Calculated properties

Crystal; Space group; Case; Theory; Result
Sn3STe2; P-3m1, trigonal; -; WC; lowest optical-branch frequency at the BZ center (negative for an imaginary mode) 34.25 cm-1
HgMn3S2Te2; P3m1; -; PET-OMat-S (machine-learned potential); stiffness matrix element C44 10.28 GPa
Y2HfZrO7; Cm, monoclinic; -; AM05; calculated E_gap 3.83 eV
NbWTe4; -; 2D form, +3% in-plane biaxial strain; r2SCAN; E_vac − E_F 5.09 eV